Simulation summary

antiperovskite MgCo3C in Pm-3m | WC | average DOS within approximately ±0.4 eV of the Fermi level: 0.911 states/eV per atom | degree of spin polarisation around E_F: -27.28 % | maximum spin magnetic moment on a single atom: 0.394 μ_B
Ba2P7Br in P21/m, Ge substituting for P (site 5 of 5), 1 in 28 | HSE06 | length of lattice vector a: 6.415 Å | unit cell dimension b: 6.856 Å | lattice parameter c: 12.03 Å | doped-site bond distance d_avg, averaged over the 2 nearest neighbours: 2.345 Å | atomic volume change ΔΩ/Ω_0: 0.398 %
Zr3GaO in Cmcm | HSEsol | average DOS within approximately ±0.4 eV of the Fermi level: 0.412 states/eV per atom
Ba2TiSnO6 in P4/mmm | DD-r²SCANH | calculated VBM–CBM gap: 4.7 eV
YGaI4 in C2/m, 2D slab, 1L | HSE06 | electron affinity (EA): 3.6 eV
In6AlP6Sb in R3m, neutral Al-on-P antisite (site 5 of 6), 42-atom cell, from the pure elements | r2SCAN (remark: doubtful) | defect formation energy: 2.7 eV
GaBPSb in Cm, Si substituting for P (next to 1 B), 1 in 6 | r2SCAN | average DOS within approximately ±0.4 eV of the Fermi level: 0.110 states/eV per atom
Zn4SeSTe2 in I-4 | PBEsol | crystallographic density D_x: 5.401 g/cm3 | average nearest-neighbor distance: 2.427 Å | length of lattice vector a: 5.785 Å | lattice parameter c: 11.53 Å | average distance from Se to its 4 nearest neighbors: 2.453 Å | average distance from S to its 4 nearest neighbors: 2.346 Å
ScVF6 in Fm-3m, neutral vanadium-on-scandium antisite defect, pure-element reservoirs, 32-atom supercell | TM (remark: doubtful: it includes the strain energy of another functional's geometry) | defect formation energy: 4.0 eV
Sr2Pt5Ag5 in Pmmm, copper substitutional on silver (Cu_Ag) (12-fold site), 1/10 substitution | r2SCAN | substitution energy E_sub: -0.1 eV
ordered MoSe1.6Te0.4, 2D slab | PBEsol | electron affinity (EA): 3.7 eV
MgLaAgIn in F-43m, cadmium substitutional on indium (Cd_In), 1/8 substitution | HLE17 | average DOS within approximately ±0.4 eV of the Fermi level: 1.055 states/eV per atom
Pb3GeSi14C2 in Pm | PBEsol | atomic volume: 21 Å³/atom
Cd3Hg2SeTe4 in Imm2 | MACE-MPA-0 (machine-learned potential) | bulk modulus: 35 GPa
TlCrO2Cl2 in Pmm2, cobalt substitutional on chromium (Co_Cr), 1/4 substitution | r²SCAN+rVV10 | length of lattice vector a: 3.425 Å | unit cell dimension b: 3.888 Å | lattice parameter c: 8.146 Å | doped-site bond distance d_avg, averaged over the 4 nearest neighbours: 2.145 Å | atomic volume change ΔΩ/Ω_0: -0.391 %
Ir7NiSn4 in C2/m | r2SCAN | average DOS within approximately ±0.4 eV of the Fermi level: 0.588 states/eV per atom